DFT results

According to HSE06 on r2SCAN+rVV10 geometries, La/Sb-substituted TiO$_2$ with the α-PbO$_2$ crystal structure (1 Ti-site La and 1 Ti-site Sb per 8 f.u.) (lowest in energy of the arrangements tried, cell shape and volume relaxed, space group C2) (remark: not checked against measurements; the α-PbO2-type cell is partly reconstructed; the α-PbO2-type cell's phonons weren't tested) has a computed band gap of 4.01 eV.

At the HSE06 on r2SCAN+rVV10 geometries level, a 4-layer stack of WSe2 in AbA BaB AcA CaC stacking (sites lettered from the bottom, anions in capitals) (remark: not checked against measurements) shows a computed band gap of 1.66 eV.

At the HSE06 on r2SCAN+rVV10 geometries level, sub-stoichiometric tetragonal Hf$_{0.25}$Zr$_{0.75}$O$_2$ (P42/nmc) with 4.69% uncompensated vacancies on O sites (stress-free, Zr$_{24}$Hf$_8$O$_{61}$ SQS supercell, one configuration) (remark: not checked against measurements) shows a computed band gap (counting any defect levels) of 1.50 eV.

According to rev-vdW-DF2 with spin-orbit coupling, a parallel bilayer of SnSe2 in AbC AbC stacking (sites lettered from the bottom, anions in capitals) (remark: not checked against measurements) has a computed band gap of 0.51 eV.

According to HSE06 on r2SCAN+rVV10 geometries, antipolar Pbca-ZrO$_2$ with 3.12% of the host cations replaced by calcium and 1.56% of the oxygen sites left vacant to compensate (in-plane cell vectors of the polar phase's (001) plane scaled by +3% biaxial strain, own orientation of lowest energy, one special quasi-random Zr$_{31}$CaO$_{63}$ cell) (remark: not checked against measurements) has a computed band gap (counting any defect levels) of 5.26 eV.

At the HSE06 on r2SCAN+rVV10 geometries level, Hf-doped BaTiO$_3$ perovskite (1 Hf replacing Ti per 8 f.u.) (space group R3m, zero stress) (remark: not checked against measurements) shows a computed band gap of 3.99 eV.

According to HSE06 on r2SCAN+rVV10 geometries, wurtzite-type Ga$_{0.75}$Sc$_{0.25}$N with charge-balanced vacancy concentrations of 4.17% on the cation sublattice and 4.17% on the N sublattice (stress-free, one Ga$_{34}$Sc$_{12}$N$_{46}$ SQS, most favourable unconstrained ferroelectric reversal path identified in a cell of 48 f.u.) has a computed band gap (at the transition state) of 2.41 eV.

At the HSE06 on r2SCAN+rVV10 geometries level, wurtzite GaN with Zn on 16.7% of the cation sites and Hf on 16.7% of the cation sites (stress-free, one quasi-random Ga32Zn8Hf8N48 cell, lowest unconstrained path found for polarization reversal in 48 formula units) shows a computed band gap (at the transition state) of 2.60 eV.

According to DD-PBE0 on r2SCAN+rVV10 geometries, anatase TiO$_2$ co-doped with 1 W on Ti and 2 N on O sites per 8 formula units (lowest-energy config. found, stress = 0, SG Cm) (remark: not checked against measurements) has a computed band gap of 2.71 eV.

According to LDA, (Lu, Ta)-codoped t-ZrO$_2$ (P42/nmc) with dopants on 12.5% and 12.5% of cation sites, respectively (stress-free, Zr$_{24}$Lu$_4$Ta$_4$O$_{64}$ SQS supercell, one configuration) (remark: not checked against measurements) has a computed band gap (counting any defect levels) of 3.52 eV.

At the PBEsol level, perovskite SrTiO3 ((001) film at -2% biaxial strain, space group I4cm) (remark: not checked against measurements) shows a computed band gap of 2.18 eV.

At the r2SCAN+rVV10 level, aluminum- and antimony-doped TiO$_2$ anatase (1 Al and 1 Sb in place of titanium in 8 formula units) (lowest-energy configuration in the search, zero-stress geometry, symmetry P-42m) (remark: not checked against measurements) shows a computed band gap of 2.52 eV.